Calculated properties

Compound  Space group  System  Theory  Average distance from Ir to its 2 nearest neighbors [Å]
CoRuIrMgC  Pmm2, orthorhombic  superlattice with 2/2 periodicity  DFT-PBEsol  2.020